Computed values

B1WC gives Mg3Sn2S2Te3 (R3m) a calculated band gap of 0.52 eV.